Simulation summary

formula & space group & case & method & remark & result \\
\hline
Hf2Sn2Te3S5 & P1 & - & HSE06+D3(BJ) & doubtful: it includes the strain energy of another functional's geometry & excess enthalpy over a mechanical mixture of C2/m HfSnS$_{4}$ and C2/m HfSnTe$_{4}$ 10.9 meV per atom \\
SrPbSn$_{2}$O$_{6}$ & No. 146 & -0.8% uniaxial strain parallel to [0001] & GGA-PBEsol & - & ε(0) 15 \\
Ba2OPo & P4/nmm & - & r²SCAN & - & CBM effective mass 0.36 mₑ \\
MgZrIrAl & F-43m & - & GGA-PBEsol & without LO-TO splitting & highest phonon wavenumber at q = 0 (without LO–TO splitting) 337 1/cm \\
ordered BeS$_{0.5}$Se$_{0.5}$ & No. 122 & -0.8% uniaxial strain parallel to [100] & GGA-PBEsol & - & strain energy 0.357 meV per atom; uniaxial stress (tension positive) -0.871 GPa \\
SrCaCdI$_{6}$ & No. 149 & - & mBEEF & doubtful: it includes the strain energy of another functional's geometry & excess enthalpy over a mechanical mixture of P$\bar{3}$1m Ca$_{2}$CdI$_{6}$ and P$\bar{3}$1m Sr$_{2}$CdI$_{6}$ 0.816 meV per atom \\
Hf3STe5 & P3m1 & - & vdW-DF & - & E$_{f}$ -1.0 eV/atom \\
BaAl & No. 221 & using the BaMg cell parameters & r²SCAN & - & average nearest-neighbor distance 3.786 Å; mean bond length between the Al site and its 8 nearest neighbours 3.786 Å \\
ZrPtAg & No. 107 & - & GGA-PBEsol & - & ρ 12.37 g cm⁻³; average nearest-neighbor distance 2.791 Å; lattice constant a 3.493 Å; cell parameter along the c axis 8.668 Å; mean bond length between the Zr site and its 14 nearest neighbours 3.044 Å \\
Li$_{3}$Cl$_{2}$At & No. 44 & -2.4% (001) biaxial strain & GGA-PBEsol & - & ε(0) 6 \\
K2MgCdSb2 & P-4m2 & - & rMGGAC & - & CBM effective mass 0.22 mₑ \\
TaMo$_{4}$ & No. 139 & - & PET-OMAD-S (machine-learned potential) & - & E$_{f}$ -0.1 eV/atom \\